Simulation summary

crystal	symmetry	functional	remark	result
CoMoN2	P6_3mc	DFT (r2SCAN)	doubtful	lowest optical phonon at the zone centre (negative if imaginary) 40.46 cm⁻¹
Pd3CuAu2In6	R-3	MACE-MPA-0 (machine-learned potential)	-	volume 22 Å³ per atom